With MACE-MPA-0 (machine-learned potential), we obtain for LiZnAs (space group F-43m) (on the lattice of LiZnP) a G_Hill of 37.88 GPa, a modulus of elasticity (Hill average) of 99.35 GPa, a stiffness matrix element C11 of 124.8 GPa, a stiffness matrix element C12 of 69.24 GPa, a stiffness matrix element C44 of 46.66 GPa and a VRH Poisson's ratio of 0.311. Calculations on ordered Ba0.5Sr0.5TiO3 (space group Fm-3m, #225) with GLLB-SC yield a calculated energy band gap of 3.93 eV. Experiment gives Ba0.5Sr0.5TiO3 (alloy, Pm-3m) an optical gap of 3.2 eV (film, spin-coated at 8000 rpm on Si(100), annealed 850 C, reflectance Tauc plot).